When the (010) surface of TlAuI6 in C2/m (11.2 Å film) is calculated with r²SCAN, the electron affinity is 4.85 eV.
When Ruddlesden-Popper Ba2SnO4(100) (film 10.4 angstroms in thickness) is calculated with r²SCAN, the electron affinity is 1.81 eV.